Simulation summary

At the r2SCAN level, ScTi2Cu6 [R-3m] shows a states at the Fermi level per eV per atom of its element (Sc 3d) of 1.26, a states at the Fermi level per eV per atom of its element (Ti 3d) of 1.10 and a states at the Fermi level per eV per atom of its element (Cu 3d) of 0.11.
According to r2SCAN, ErNiGe [Pnma] has an interband ε2 (0.5 eV) of 38, an interband ε2 (0.75 eV) of 18, an interband ε2 (1 eV) of 13, an interband ε2 (1.25 eV) of 17, an interband ε2 (1.5 eV) of 17 and an interband ε2 (2 eV) of 15.
At the r2SCAN level, LaRu2Sb2 [P4/nmm] shows a states at the Fermi level of 0.60 per eV per atom.
At the r2SCAN level, Bi4ZnO9 [P2/c] shows an electron mass (at 13° from the normal to the bc plane) of 0.78 m_e, an electron mass (along b) of 1.5 m_e and an electron mass (at 13° from c) of 4.1 m_e.
According to r2SCAN+U, TbYCr2O8 [F222] has a volume of 13.2 Å³/atom.
At the HSE06 level, Mn2GeS4 [Pnma] shows a computed band gap of 2.16 eV.
According to r2SCAN, BaNiZn2Ga [P4/mmm] has a field gradient Vzz (Ga) of -15.9 ×10²¹ V/m², a field gradient's asymmetry (Ga) of 0.00, a quadrupole coupling size (Ga) of 65.9 MHz and a highest NQR line (Ga) of 32.9 MHz.
At the r2SCAN level, Ti8Bi2Sb [C2/m] shows a states at the Fermi level of 0.44 per eV per atom.
At the r2SCAN+rVV10 level, Ba4GeBr3 [P2/c] shows an elastic constant (C11) of 42.4 GPa, an elastic constant (C12) of 13.2 GPa, an elastic constant (C13) of 21.4 GPa, an elastic constant (C22) of 44.6 GPa, an elastic constant (C23) of 20.5 GPa and an elastic constant (C33) of 39.8 GPa.
According to r2SCAN, MgNi6Al8 [R-3] has a states at the Fermi level per eV per atom of its element (Ni 3d) of 0.25 and a states at the Fermi level per eV per atom of its element (Al 3p) of 0.22.
At the r2SCAN level, Zr5C3As2 [R-3m] shows a reflectance (450 nm) of 45 %, a reflectance (550 nm) of 46 %, a reflectance (633 nm) of 46 % and a reflectance (650 nm) of 45 %.
At the r2SCAN level, CaAu2Zn5 [Immm] shows an absorption of a small sphere in water (400 to 700 nm) of 16 μm²/μm³ and an absorption of a small sphere in water (700 to 1350 nm) of 3.1 μm²/μm³.
At the r2SCAN level, CsLiPuO3 [P21/m] shows an energy above hull of 0.0 meV/atom, a cohesive energy of 4.96 eV/atom, a density of 6.64 g/cm³ and a formation energy with spin-orbit coupling of -2.642 eV/atom.
At the r2SCAN level, LaCu6Zn6 [Immm] shows a resistivity times mean free path along worst axis of 15.6 ×10⁻¹⁶ Ω m².
According to r2SCAN, BaCaCuSi3 [Fmmm] has a colour CIELAB (L*) of 69, a colour CIELAB (a*) of -4, a colour CIELAB (b*) of -2 and a colour CIELAB (C*) of 5.
At the r2SCAN level, Ti8CN3 [C2/m] shows a formation energy of -1.25 eV/atom.
According to r2SCAN, HfNi4Al [F-43m] has a volume of 12.6 Å³/atom.
At the r2SCAN+U level, ZnVF6 [C2/m] shows an electrons per atom (filled shells, Zn 3d) of 9.9, a band centre from the valence band top (filled shells, Zn 3d) of -4.24 eV, an electrons per atom (filled shells, V 3d) of 2.7, a band centre from the valence band top (filled shells, V 3d) of -4.05 eV, an electrons per atom (filled shells, F 2p) of 5.6 and a band centre from the valence band top (filled shells, F 2p) of -4.16 eV.
At the r2SCAN level, EuAu3In3 [Pmmn] shows a formation energy of -0.56 eV/atom.
At the r2SCAN+rVV10 level, Rb2Y2TiSe6 [C2/m] shows a nearest neighbours (Ti–Se) of 2.61 Å, a nearest neighbours (Y–Se) of 2.84 Å and a nearest neighbours (Rb–Se) of 3.37 Å.
According to r2SCAN, Rb2NiIO6 [C2/m] has an energy above hull of 69 meV/atom, a cohesive energy of 3.49 eV/atom, a density of 4.51 g/cm³ and a formation energy with spin-orbit coupling of -1.038 eV/atom.
At the r2SCAN level, ZrNiAuAl [P-6m2] shows a colour CIELAB (L*) of 75, a colour CIELAB (a*) of -3, a colour CIELAB (b*) of -2 and a colour CIELAB (C*) of 4.
At the r2SCAN+rVV10 level, Rb2SiOS2 [C2/m] shows an electrons per atom (filled shells, S 3p) of 5.0 and a band centre from the valence band top (filled shells, S 3p) of -1.07 eV.
According to r2SCAN+U, A-site-ordered perovskite SrCu3Fe4O12 has a shear modulus of 96.9 GPa, a Young's modulus of 250 GPa, a Poisson ratio of 0.29, a density of 5.71 g/cm³, a hydrostatic bulk modulus of 198 GPa and a universal anisotropy index of 0.02.
At the r2SCAN level, Sr3Ga4 [Immm] shows a plasma frequency of 2.70 eV, a rms Fermi velocity of 3.61 ×10⁵ m/s, a resistivity times mean free path of 25.6 ×10⁻¹⁶ Ω m², a lowest plasma frequency of 1.99 eV, a highest plasma frequency of 3.22 eV and a resistivity times mean free path along best axis of 18.0 ×10⁻¹⁶ Ω m².
According to r2SCAN+rVV10, Cs4SnO4 [P2_1/c] has an electron density of states mass of 0.38 m_e, an effective density of conduction states at 300 K of 5.9e+18 per cm³, a distance to the next conduction band of 1.12 eV, a hole mass of 17 m_e, a hole density of states mass of 15 m_e and an effective density of valence states at 300 K of 1.5e+21 per cm³.
At the r2SCAN level, La2Au4Al3Ge [P-4m2] shows a volume of 20.9 Å³/atom.
At the r2SCAN+U level, La2Mo2O7 [I4_1/a] shows a mean spins with what they induce (Mo) of 2 μB.
According to r2SCAN, Ti4In5Al [P4/m] has a quadrupole coupling size (Al) of 8.63 MHz and a highest NQR line (Al) of 2.59 MHz.
At the r2SCAN level, GaCr2Se4 [Fd-3m] shows a field gradient's asymmetry (Se) of 0.00.
According to r2SCAN+rVV10, Ac2NSeBr [C2/m] has a computed least direct gap of 1.93 eV and a computed band gap with spin-orbit coupling of 1.33 eV.
According to r2SCAN, NaInAs [C2/m] has a r2SCAN gap without the coupling of 0.58 eV.